First-principles data

NbAl3 in I4/mmm, Sc on Nb's site, rich limits set by the pure elements or spontaneous vacancies, ignoring other compounds; RPBE on r²SCAN geometries (remark: not checked against measurements); dissolution energy of Sc from bulk Sc (Nb-rich): 0.54 eV; dissolution energy of Sc from bulk Sc (Al-rich): -1.13 eV
single B atom adsorbed on Mo(100); RPBE (remark: the same calculation in r2SCAN+rVV10 missed its lab check on barriers); activation energy for adatom hopping along the easiest direction: 1.715 eV
amorphous InZnO_x (In/Zn = 1/1), Zn atom (bonded to 4 O; 3.33 Å from the defect) at an O vacancy holding two H (charge +2; as one H on metal and a hydroxyl; the missing O was bonded to 3 In and 1 Zn; nearest metals Zn at 1.8 Å, In at 2.2 Å, In at 2.3 Å, In at 2.8 Å and In at 3.0 Å); r²SCAN (remark: such values missed their lab check; a learned potential made the glass; the sign means little, as η is near 1); C_Q (e²qQ/h) of ⁶⁷Zn: -17.0 MHz; EFG asymmetry parameter η: 0.99
Ru in P63/mmc, ordered alloy with W on 1 of 16 Ru sites, neutral Ru15W cell of symmetry P-6m2, in tension along [0001], other stresses relaxed; PBEsol (remark: not checked against measurements; earlier instabilities weren't tested; the pure host has one before its peak); ideal tensile strength σ_ideal at the first Cauchy stress maximum: 47.4 GPa; engineering strain corresponding to the ideal tensile strength: 11.2 %